DFT results

Calculations on a (112̄0) slab of SrRh₂Zn (around 11 Å in thickness, indices relative to the ordered structure's axes, outermost Rh exchanged for Ru) with GGA-PBEsol yield a mean nearest-neighbour (NN) spacing of 2.550 Å, a vertical distance between the top and bottom atoms of 9.025 Å and a nearest-neighbour separation between a substitutional atom and the host film of 2.452 Å.
Calculations on a nanosheet of Sn₃S₄Se₂ (C2/m) (1-layer slab) with r2SCAN+D3(BJ) yield a mean nearest-neighbour (NN) spacing of 2.595 Å, a vertical distance between the top and bottom atoms of 3.248 Å, an a-axis length of 3.713 Å and a lattice constant b of 19.26 Å.
Calculations on a (0 0 1)-oriented surface of CsAuTe (Pmma) (film 14.5 angstroms in thickness) with HSE06 yield a mean nearest-neighbour (NN) spacing of 3.005 Å, a slab thickness d between the centres of the outermost atoms of 11.53 Å and a minimum interatomic distance of 2.610 Å.
With r²SCAN, we obtain for a (1 0 0)-oriented surface of Ca₂Ni₂Ga₃ (C2/m) (film 13.4 angstroms in thickness) a mean nearest-neighbour (NN) spacing of 2.523 Å, a slab thickness d between the centres of the outermost atoms of 11.71 Å and a minimum interatomic distance of 2.388 Å.
With r²SCAN, we obtain for a (1 0 0)-oriented surface of CaIrB (C2/m) (film 3.5 angstroms in thickness) a mean nearest-neighbour (NN) spacing of 2.197 Å, a slab thickness d between the centres of the outermost atoms of 1.970 Å and a minimum interatomic distance of 1.877 Å.
With GGA-PBEsol, we obtain for the (101) surface of V5MnFe4 (P4/mmm) (11.1 Å film) a mean nearest-neighbour (NN) spacing of 2.375 Å, a slab thickness d between the centres of the outermost atoms of 10.26 Å and a minimum interatomic distance of 2.241 Å.
With r²SCAN, we obtain for a (112̄0)-oriented surface of Zr₆InC (R3̄) (film 8.5 angstroms in thickness) a mean nearest-neighbour (NN) spacing of 2.331 Å, a slab thickness d between the centres of the outermost atoms of 7.484 Å and a minimum interatomic distance of 2.130 Å.
With r²SCAN, we obtain for a (0 1 0)-oriented surface of BaAg₂InSn (Imm2) (film 9.6 angstroms in thickness) a mean nearest-neighbour (NN) spacing of 2.925 Å, a slab thickness d between the centres of the outermost atoms of 7.703 Å and a minimum interatomic distance of 2.742 Å.
With HSE06, we obtain for BaSr₄Au₂O₈ (I4/mmm) a mean nearest-neighbour (NN) spacing of 2.201 Å, an a-axis length of 8.432 Å, a length of lattice vector c of 6.597 Å, a mean nearest-neighbour (NN) distance of barium for a coordination number of 8 of 2.728 Å and a mean nearest-neighbour (NN) distance of strontium for a coordination number of 8 of 2.696 Å.
With r²SCAN, we obtain for a (1 1 0)-oriented surface of Cu₂CdSiS₂Se₂ (Fmm2) (film 8.3 angstroms in thickness) a mean nearest-neighbour (NN) spacing of 2.270 Å, a slab thickness d between the centres of the outermost atoms of 8.159 Å and a minimum interatomic distance of 2.044 Å.
With r²SCAN, we obtain for the (111) surface of Nb2Ru6B (Fm-3m) (9.1 Å film) a mean nearest-neighbour (NN) spacing of 2.169 Å, a slab thickness d between the centres of the outermost atoms of 6.774 Å and a minimum interatomic distance of 2.024 Å.
Calculations on a (1 1 0)-oriented surface of LaNiBi (F4̄3m) (film 7.0 angstroms in thickness) with r²SCAN yield a mean nearest-neighbour (NN) spacing of 2.729 Å, a slab thickness d between the centres of the outermost atoms of 4.981 Å and a minimum interatomic distance of 2.597 Å.
Calculations on a (101̄0)-oriented surface of TaFeB (P6̄2m) (film 5.1 angstroms in thickness) with GGA-PBEsol yield a mean nearest-neighbour (NN) spacing of 2.190 Å, a slab thickness d between the centres of the outermost atoms of 4.031 Å and a minimum interatomic distance of 2.104 Å.
Calculations on a (112̄0)-oriented surface of ScInSe₂ (R3m) (film 5.7 angstroms in thickness) with HSE06 yield a mean nearest-neighbour (NN) spacing of 2.638 Å, a slab thickness d between the centres of the outermost atoms of 4.447 Å and a minimum interatomic distance of 2.529 Å.
Calculations on a (1 0 0)-oriented surface of Zr₆MoRh (I4/mmm) (film 7.0 angstroms in thickness) with r²SCAN yield a mean nearest-neighbour (NN) spacing of 2.820 Å, a slab thickness d between the centres of the outermost atoms of 4.623 Å and a minimum interatomic distance of 2.719 Å.
Calculations on a (0 0 1)-oriented surface of LaZn₂In (Pmma) (film 15.3 angstroms in thickness) with r²SCAN yield a mean nearest-neighbour (NN) spacing of 2.800 Å, a slab thickness d between the centres of the outermost atoms of 12.97 Å and a minimum interatomic distance of 2.627 Å.
Calculations on the (100) surface of InAl2NP2 (Imm2) (5.6 Å film) with HSE06 yield a mean nearest-neighbour (NN) spacing of 2.053 Å, a slab thickness d between the centres of the outermost atoms of 4.263 Å and a minimum interatomic distance of 1.779 Å.
With r²SCAN, we obtain for a (0 1 0)-oriented surface of Sc₆Te₃SeS₂ (C2/m) (film 17.4 angstroms in thickness) a mean nearest-neighbour (NN) spacing of 2.668 Å, a slab thickness d between the centres of the outermost atoms of 16.25 Å and a minimum interatomic distance of 2.566 Å.
With r²SCAN, we obtain for a (1 0 0)-oriented surface of Ti₂TaNi₂Al₅ (P4/mbm) (film 8.6 angstroms in thickness) a mean nearest-neighbour (NN) spacing of 2.454 Å, a slab thickness d between the centres of the outermost atoms of 7.830 Å and a minimum interatomic distance of 2.284 Å.
Calculations on the (110) surface of TaO2 (I41/a) (3.4 Å film) with r²SCAN yield a mean nearest-neighbour (NN) spacing of 1.939 Å, a slab thickness d between the centres of the outermost atoms of 2.516 Å and a minimum interatomic distance of 1.885 Å.
With r²SCAN, we obtain for a (0 0 1)-oriented surface of RbSrCl₃ (Pnma) (film 7.6 angstroms in thickness) a mean nearest-neighbour (NN) spacing of 2.907 Å, a slab thickness d between the centres of the outermost atoms of 6.327 Å and a minimum interatomic distance of 2.768 Å.
Calculations on a (1 1 0)-oriented surface of MnCu₂Ga (Fm3̄m) (film 6.2 angstroms in thickness) with GGA-PBEsol yield a mean nearest-neighbour (NN) spacing of 2.522 Å, a slab thickness d between the centres of the outermost atoms of 4.249 Å and a minimum interatomic distance of 2.516 Å.
Calculations on a (0 1 0)-oriented surface of V₄Rh (C2/m) (film 6.2 angstroms in thickness) with r²SCAN yield a mean nearest-neighbour (NN) spacing of 2.455 Å, a slab thickness d between the centres of the outermost atoms of 4.160 Å and a minimum interatomic distance of 2.434 Å.
With r²SCAN, we obtain for a (0 0 1)-oriented surface of InSn (Pmmn) (film 13.4 angstroms in thickness) a mean nearest-neighbour (NN) spacing of 3.141 Å, a slab thickness d between the centres of the outermost atoms of 11.44 Å and a minimum interatomic distance of 3.126 Å.